Simulation summary

crystal, space group, system, method, remark, result
face-centered cubic metallic lead, -, -, LDA, doubtful, density of states N(E) averaged over approximately EF ± 0.4 eV 0.490 states/eV per atom
tetragonal Bi2Zn, "I4/mmm, tetragonal", -, r²SCAN, -, density of states N(E) averaged over approximately EF ± 0.4 eV 0.441 states/eV per atom
monoclinic PdNiSiGe, "Pm, monoclinic", periodic 1/1 multilayer, PBEsol, -, density of states N(E) averaged over approximately EF ± 0.4 eV 0.288 states/eV per atom
hexagonal ordered Ti2PI0.5Br0.5, "P-6m2, hexagonal", periodic 1/1 multilayer, PW91, -, density of states N(E) averaged over approximately EF ± 0.4 eV 0.623 states/eV per atom
hexagonal Li2CuAgF4, "P-6m2, hexagonal", periodic 1/1 multilayer, PBE, -, density of states N(E) averaged over approximately EF ± 0.4 eV 0.265 states/eV per atom
trigonal Hf2ZrCN2, "P3m1, trigonal", -, r²SCAN, -, density of states N(E) averaged over approximately EF ± 0.4 eV 0.254 states/eV per atom
ZrTiNb2Si4, Pmmm, 1 + 1 superlattice, PBE, -, density of states N(E) averaged over approximately EF ± 0.4 eV 0.505 states/eV per atom
hexagonal ordered Mo0.5W0.5B2, "P-6m2, hexagonal", periodic 2/2 multilayer, PBEsol, -, density of states N(E) averaged over approximately EF ± 0.4 eV 0.264 states/eV per atom
Mn2Pt3Ni3, Pmmm, -, revPBE, -, density of states N(E) averaged over approximately EF ± 0.4 eV 0.884 states/eV per atom; spin polarization around the Fermi energy 12.19 %; largest single-site spin moment (m_max) 3.540 Bohr magnetons
rhombohedral ordered NbSTe0.5Se0.5, "R3m, rhombohedral", periodic 2/2 multilayer, PBE+D3(BJ), -, density of states N(E) averaged over approximately EF ± 0.4 eV 0.754 states/eV per atom
monoclinic W6ReMo, "P2/m, monoclinic", periodic 1/1 multilayer, PBEsol, -, density of states N(E) averaged over approximately EF ± 0.4 eV 0.619 states/eV per atom; Hill shear modulus 152.5 GPa; isotropic Young's modulus in the Voigt–Reuss–Hill (VRH) scheme 395.7 GPa
Zr2TaNbN4, P21/m, 2 + 2 superlattice, TPSS, -, density of states N(E) averaged over approximately EF ± 0.4 eV 0.346 states/eV per atom